## CaC2-II [C2/c]
HSE06 hybrid DFT results
theoretical direct band gap: 4.019 eV